DFT results

* LiPaICl4 (space group C2/m): hybrid DFT (HSE06) theoretical energy gap 3.01 eV